When ordered Mg0.25Hg0.75S (space group Pm, No. 6) is calculated with PBEsol (remark: doubtful: the gap is so narrow that the bands may be inverted), the mean electron mass is 0.04 m_e.
When MoSe4Te4W3 (space group Cm, No. 8) is calculated with optB88-vdW, the mean electron mass is 0.52 m_e.
We ran PBE+D3(BJ) on GaIn3SSe3 (space group P3m1, No. 156) (-1.5% biaxial strain in the (0001) plane) and found that its mean electron mass is 0.11 m_e.
We ran PBEsol on AlAsGaP (space group Cm, No. 8) (remark: doubtful) and found that its mean electron mass is 0.33 m_e.
We ran PBE on Al2ClP (space group P-6m2, No. 187) and found that its mean electron mass is 0.50 m_e.
When an atomically thin sheet of BiGeSbTe4 is calculated with GLLB-SC, the mean electron mass is 0.11 m_e.
When Ruddlesden–Popper O10Sr4Ti3 (-0.8% uniaxial strain along [100]) is calculated with PBEsol, the mean electron mass is 0.59 m_e.
We ran LDA on Br6NaPb2Rb (space group P4/mmm, No. 123) and found that its mean electron mass is 0.17 m_e.
We ran r2SCAN on HfO8Sn3 (space group C222, No. 21) (-0.75% biaxial strain in the (001) plane) and found that its mean electron mass is 0.34 m_e.
When CaBaSn2O6 (space group P4/mmm) is calculated with MS2, the mean electron mass is 0.20 m_e.
We ran PBEsol on BaPbZr2O6 (space group P4/mmm) (+1.6% uniaxial strain along [001]) (remark: doubtful) and found that its mean electron mass is 0.88 m_e.
We ran BLYP on BaO6SnZr2 (space group Amm2, No. 38) and found that its mean electron mass is 0.79 m_e.
When an atomically thin sheet of ordered WS1.5Se0.5 is calculated with GFN1-xTB (tight binding), the mean electron mass is 0.41 m_e.
We ran rSCAN on InGa3Al3As7 (space group Cm) (on the lattice of InGa3Al3P7) (remark: doubtful) and found that its mean electron mass is 0.32 m_e.
We ran PBE on KLaO6Ti2 (space group P4/mmm, No. 123) (remark: doubtful) and found that its mean electron mass is 0.63 m_e.
We ran PBEsol on C4Sn3Zr (space group P-43m, No. 215) and found that its mean electron mass is 0.39 m_e.